Computed values

Q: What does DFT (PBEsol) give for hafnium zirconate (HfZrO4) (Cmmm)?
A: The energy relative to the Pc phase is 47.83 meV per atom.

Q: What does SevenNet-0 (machine-learned potential) give for LuTaO4 (P2/c)?
A: The energy relative to the Pc phase is -32.11 meV per atom.